{"compound": "Sn4Ge4SeSTe6", "space_group": "P-1", "method": "r2SCAN", "lattice constant a [Å]": 7.440, "lattice constant b [Å]": 8.545, "lattice constant c [Å]": 8.625, "density [g/cm³]": 6.063, "mean distance to the nearest neighbour [Å]": 2.883, "shortest distance from S to its first shell of neighbours [Å]": 2.836}
{"compound": "Pd3TaTeSe7", "space_group": "Pm, monoclinic", "system": "uniaxial [001] strain of +2.4%", "method": "r²SCAN+D3(BJ)", "density of states within about 0.4 eV of the Fermi level [states/eV per atom]": 0.364}
{"compound": "IrNi2Ge4 (iridium nickel germanide)", "space_group": "R-3m, rhombohedral", "method": "GAM", "density of states within about 0.2 eV of the Fermi level [states/eV per atom]": 0.352}
{"compound": "InAlWSe6 (indium aluminum tungsten selenide)", "space_group": "P-31c, trigonal", "method": "mBEEF", "volume [Å³ per atom]": 23.6}
{"compound": "K3Ag2AuAs2 (potassium silver gold arsenide)", "space_group": "C2/m, monoclinic", "system": "under biaxial strain of +2.4% in the (001) plane", "method": "HSEsol", "calculated smallest direct gap [eV]": 1.646}
{"compound": "Bi2O2Se (bismuth oxyselenide)", "space_group": "I4/mmm, tetragonal", "system": "uniaxially strained by -2.4% along [100], zero transverse strain", "method": "r2SCAN", "calculated band gap [eV]": 0.87}
{"compound": "CH5NS2", "space_group": "Pc, monoclinic", "system": "at 4 GPa", "method": "r²SCAN+D3(BJ)", "calculated smallest direct gap [eV]": 1.493}
{"compound": "HfPtSi", "space_group": "P-62m", "method": "SevenNet-l3i5 (machine-learned potential)", "lowest optical phonon at the zone centre (negative if imaginary) [cm⁻¹]": 68.92}
{"compound": "Ta2W2Cu intermetallic", "space_group": "I4/mmm, tetragonal", "method": "r2SCAN", "bulk modulus [GPa]": 240}
{"compound": "NbZn2Al intermetallic", "space_group": "P4/mmm, tetragonal", "method": "MS-B86bl", "volume [Å³ per atom]": 15.1}
{"compound": "cotunnite hafnium dioxide", "system": "under biaxial strain of +1.5% in the (001) plane", "method": "mTASK", "calculated smallest direct gap [eV]": 4.872, "lab value": "unstrained HfO2 (phase not stated): smallest direct gap = 5.9 eV"}
{"compound": "MoNiAg2Al6 intermetallic", "space_group": "Amm2, orthorhombic", "method": "r2SCAN", "density of states within about 0.2 eV of the Fermi level [states/eV per atom]": 0.287}
{"compound": "H-type La2Si2O7", "space_group": "P-1", "system": "+1.6% uniaxial strain along [010], other dimensions held", "method": "SCAN", "calculated band gap [eV]": 5.43}
{"compound": "Ba2BiVN4", "space_group": "P4mm", "method": "PBEsol", "volume [Å³ per atom]": 17.6}
{"compound": "Ca3As2 (tricalcium diarsenide)", "space_group": "P63/mmc, hexagonal", "method": "TASK", "hole mass (harmonic mean over directions) [m_e]": 1.708, "median energy of the optical transitions [eV]": 5.501}
{"compound": "MoTaSeTe3", "space_group": "P3m1, trigonal", "method": "LDA", "density of states within about 0.4 eV of the Fermi level [states/eV per atom]": 0.476, "largest spin moment on one atom [μB]": 0.000}
{"compound": "Zr2HfTaC2N2", "space_group": "C2/m", "method": "r2SCAN", "energy of formation [eV per atom]": -1.41}
{"compound": "VCo intermetallic", "space_group": "Pm-3m, cubic", "system": "uniaxial [111] strain of -1.5%", "method": "HSE03", "density of states within about 0.2 eV of the Fermi level [states/eV per atom]": 0.296, "spin polarisation near the Fermi level [%]": 55.42, "largest spin moment on one atom [μB]": 1.791}
{"compound": "Tl2CdPbS4 (thallium cadmium lead sulfide)", "space_group": "P42/mcm, tetragonal", "method": "HSE06", "calculated band gap [eV]": 0.00}
{"compound": "Ni5LiP (nickel lithium phosphide)", "space_group": "P4/mmm, tetragonal", "method": "HSE06", "remark": "doubtful: the cells may be in different spin or electronic states, so their differences needn't come from the stated change", "volume [Å³ per atom]": 11.2}
{"compound": "ordered Cd0.5Hg0.5Se", "space_group": "P4/mmm, tetragonal", "system": "constrained to the CdHgS2 lattice", "method": "MACE-MPA-0 (machine-learned potential)", "elastic constant C44 [GPa]": 19.76, "Poisson's ratio (Hill average)": 0.373, "longitudinal speed of sound in a polycrystal [km/s]": 4.030, "transverse speed of sound in a polycrystal [km/s]": 1.816, "elastic Debye temperature [K]": 219.3}
{"compound": "B7As3Sb4", "space_group": "R3, rhombohedral", "system": "under biaxial strain of -1.2% in the (0001) plane", "method": "PBEsol", "calculated band gap [eV]": 0.79}
{"compound": "Se2I", "space_group": "C2/m, monoclinic", "method": "HSEsol", "calculated band gap [eV]": 0.81}
{"compound": "Hf2BAs", "space_group": "Cmcm", "method": "AM05", "density of states within about 0.2 eV of the Fermi level [states/eV per atom]": 0.355}
{"compound": "LiMgFeO3 (lithium magnesium iron oxide)", "space_group": "Imm2, orthorhombic", "method": "LMBJ", "net moment [μB per atom]": 0.00}
{"compound": "NbZrSe2Te2", "space_group": "C2/m, monoclinic", "method": "optB88-vdW", "density of states within about 0.2 eV of the Fermi level [states/eV per atom]": 0.523}
{"compound": "Zn2VSe4 (zinc vanadium selenide)", "space_group": "I-4, tetragonal", "system": "under biaxial strain of +1.2% in the (001) plane", "method": "r2SCAN", "strain normal to the (001) plane [%]": -1.291}
{"compound": "La2TiZnAs2O2", "space_group": "P-4m2", "system": "+1.5% uniaxial strain along [100]", "method": "HSE06", "density of states within about 0.2 eV of the Fermi level [states/eV per atom]": 0.351, "energy relative to the unstrained cell [meV/atom]": 1.650, "uniaxial stress, positive in tension [GPa]": 1.914}
{"compound": "GePoTe", "space_group": "P21/m, monoclinic", "method": "rev-vdW-DF2", "volume [Å³ per atom]": 30.0}
{"compound": "CaMgSn2P4 (calcium magnesium tin phosphide)", "space_group": "I-4, tetragonal", "method": "WC", "remark": "doubtful: it includes the strain energy of another functional's geometry", "energy of formation [eV per atom]": -0.36}
{"compound": "Sr2ScInTe4 (strontium scandium indium telluride)", "space_group": "P2/m, monoclinic", "method": "mBEEF", "volume [Å³ per atom]": 34.4}
{"compound": "AsOFCl2", "space_group": "P21/c, monoclinic", "system": "at 2 GPa", "method": "r²SCAN+D3(BJ)", "longest distance from O to its first shell of neighbours [Å]": 1.618, "change in volume [%]": -11.94}